{"formula": "a 4-atom In cluster on monolayer MoS2", "case": "lowest heaped or upright form", "xc": "r²SCAN+rVV10", "shortest In-In distance within the cluster [Å]": 2.78, "shortest distance to a surface S atom [Å]": 2.80, "net Bader charge on the cluster [e]": 0.92, "net Hirshfeld spin moment on the cluster [μB]": 0.0, "adhesion energy against the free cluster frozen in this shape (positive if bound) [eV]": 1.80}